tetragonal CdY2Se4 [I4_1/amd, No. 141], P-for-Se substitution, 1 in 16 | DFT (PBEsol) | substitution energy E_sub 2.5 eV